{"compound": "an As vacancy with added Cl near the interface of Al2O3 on As-terminated In0.5Ga0.5As(001)", "system": "1.1 Å into the In0.5Ga0.5As from interface 1, the upper As-terminated (001) face of In0.5Ga0.5As against Al2O3", "method": "TASK", "remark": "one site in one model; shallow levels aren't counted; includes a wider rearrangement of the stack; its depth differs with its charge", "stable charge with the Fermi level at the VBM of In0.5Ga0.5As [e]": 2, "stable charge with the Fermi level at the CBM of In0.5Ga0.5As [e]": 0.00}